Relaxed structures from a DFT study of the reaction N-H* + B(NMe2)3 → N-B(NMe2)2* + HNMe2 (first ligand exchange) on β-Si3N4(0001) with 6.0 NH2 and 6.0 NH per nm²

They can include metastable forms, forms that only their symmetry keeps from distorting, and reference structures, such as a clean host or a free molecule. Many lattices were held, and may come from another functional. Learned potentials proposed many of the starting structures, and made any amorphous part.

A slab (1 B, 4 C, 56 H, 71 N and 45 Si atoms), relaxed in r2SCAN+rVV10 with the first 60 atoms held:
177
Lattice="13.1581 0 0 -6.5791 11.3953 0 0 0 27.5" pbc="T T F"
H 10.907 0.976 6
H 6.859 1.361 6
H 1.971 1.461 6
H 4.328 4.775 6
H 0.28 5.159 6
H 8.55 5.26 6
H -2.251 8.573 6
H 6.859 8.958 6
H 1.971 9.058 6
H 4.546 1.866 6.36
H -0.657 2.727 6.36
H 9.269 3.005 6.359
H -2.033 5.664 6.36
H 5.922 6.525 6.36
H 2.689 6.803 6.359
H 4.546 9.463 6.36
H -0.657 10.323 6.36
H -3.89 10.602 6.359
N 8.772 0 7.197
Si 10.487 0.212 7.197
Si 7.731 1.379 7.197
Si 1.52 2.207 7.197
N -0.203 2.392 7.197
N 4.609 2.426 7.197
N 8.752 2.779 7.197
N 2.193 3.798 7.197
Si 3.908 4.011 7.197
Si 1.152 5.177 7.197
Si 8.099 6.006 7.197
N -1.97 6.225 7.197
N 6.376 6.191 7.197
N 2.173 6.577 7.197
N -4.386 7.597 7.197
Si -2.672 7.809 7.197
Si 7.731 8.975 7.197
Si 1.52 9.804 7.197
N -0.203 9.989 7.197
N 4.609 10.023 7.197
N -4.406 10.375 7.197
N 4.386 0 8.649
N 10.985 1.02 8.649
N 1.97 1.372 8.649
N 6.783 1.406 8.649
Si 5.059 1.591 8.649
Si -1.152 2.42 8.649
Si 9.251 3.586 8.649
N -2.193 3.799 8.649
N 4.406 4.818 8.649
N 0.203 5.205 8.649
N 8.549 5.171 8.649
Si -1.52 5.389 8.649
Si 5.427 6.218 8.649
Si 2.672 7.384 8.649
N 4.386 7.597 8.649
N -2.173 8.617 8.649
N 1.97 8.969 8.649
N 6.782 9.003 8.649
Si 5.059 9.188 8.649
Si -1.152 10.017 8.649
Si -3.908 11.183 8.649
Si 10.491 0.199 10.1
Si 7.741 1.387 10.097
Si 1.505 2.208 10.101
N -0.219 2.392 10.094
N 4.613 2.413 10.09
N 8.763 2.79 10.091
N 2.192 3.8 10.132
Si 3.913 3.997 10.098
Si 1.16 5.192 10.103
Si 8.085 6.008 10.1
N -1.961 6.211 10.094
N 6.359 6.192 10.095
N 2.182 6.595 10.098
N -4.387 7.597 10.13
Si -2.665 7.796 10.1
Si 7.738 8.988 10.101
Si 1.505 9.798 10.114
N -0.219 9.984 10.095
N 4.615 10.008 10.096
N -4.402 10.389 10.092
N 2.193 11.389 10.127
N 6.794 1.423 11.541
Si 5.077 1.58 11.545
Si 9.248 3.603 11.55
N 10.989 1.002 11.552
N 1.948 1.375 11.555
Si -1.163 2.405 11.556
N -2.191 3.798 11.644
N 4.413 4.797 11.553
N 0.219 5.226 11.56
N 8.531 5.175 11.552
Si -1.503 5.384 11.555
Si 5.415 6.205 11.555
Si 2.665 7.403 11.564
N -2.169 8.596 11.554
N 1.933 8.968 11.589
N 6.795 9.019 11.556
Si 5.076 9.186 11.557
Si -1.169 10.005 11.552
Si -3.913 11.2 11.552
N -2.197 11.393 11.631
N 4.386 7.598 11.656
N -0.159 2.416 12.939
N 4.566 2.436 12.926
N 8.749 2.735 12.93
N -2.023 6.245 12.935
N 6.42 6.218 12.937
N -0.181 10.039 12.941
N 4.56 10.058 12.936
N -4.398 10.321 12.935
Si 10.461 0.234 13.014
Si 7.718 1.374 13.005
Si 1.535 2.204 13.02
Si 3.904 4.001 13.006
Si 1.149 5.155 13.021
Si 8.116 6.004 13.016
N 2.206 6.507 12.952
Si -2.687 7.818 13.013
Si 7.728 8.963 13.016
N 8.762 0.009 13.15
Si 1.508 9.824 13.056
N 2.197 3.792 13.179
N 8.767 7.595 13.179
H 4.179 1.803 13.626
H 9.503 2.681 13.616
H -0.502 3.088 13.627
H -2.443 5.611 13.617
H 3.007 6.366 13.573
H 6.09 6.905 13.616
H 4.19 9.431 13.645
H -3.641 10.277 13.618
H -0.529 10.729 13.609
H 2.013 7.975 14.33
N 10.886 1.131 14.424
N 6.745 1.292 14.417
N 2.096 1.373 14.428
N 4.367 4.886 14.413
N 0.144 5.093 14.424
N 8.674 5.173 14.424
N -2.229 8.714 14.417
N 6.728 8.904 14.424
H 5.352 5.09 14.52
H -0.521 5.847 14.54
H -1.235 8.893 14.496
N 1.951 8.978 14.5
H 1.782 0.421 14.56
H 11.861 1.326 14.601
H 8.371 4.217 14.555
H 6.082 9.669 14.569
H 6.127 2.051 14.658
H 4.127 7.711 15.028
H 7.241 0.895 15.205
H 10.39 0.854 15.261
H 2.022 1.909 15.282
H 3.968 4.527 15.271
H 0.649 4.917 15.284
H 8.611 5.707 15.281
H -2.605 8.348 15.282
H 7.226 8.68 15.276
B 2.237 9.409 15.845
H -0.357 9.93 15.952
C 3.994 7.608 16.105
H 3.557 6.618 16.297
N 1.577 10.582 16.433
H 4.992 7.624 16.562
N 3.166 8.665 16.639
C 0.16 10.484 16.735
H 6.27 0.078 16.801
H 8.606 1.13 17.108
H 3.35 11.347 17.247
C 8.848 0.081 17.339
H -0.023 9.975 17.699
C 3.15 8.645 18.086
H 2.98 7.621 18.449
H 2.006 11.32 18.398
H 4.104 8.986 18.513
H 2.35 9.269 18.478
